WC gives ZnCd7SeTe7 (Pmm2) (remark: doubtful: it includes the strain energy of another functional's geometry) a mixing energy relative to Zn8SeTe7 and Cd8SeTe7 in the Pmm2 structure of 10.46 meV per atom. WC predicts that ordered Zn0.75Cd0.25Se0.125Te0.875 (Pmm2, No. 25) (remark: doubtful: it includes the strain energy of another functional's geometry) has a mixing energy relative to Zn8SeTe7 and Cd8SeTe7 in the Pmm2 structure of 22.22 meV per atom.